First-principles data

[DFT-PBEsol] LuAgZn2 (Fm-3m) (remark: without LO-TO splitting): top optical phonon = 179 cm-1